DFT results

La2NS (01-15) surface (space group R-3m) by r2SCAN → γ_surf 0.7 J m⁻²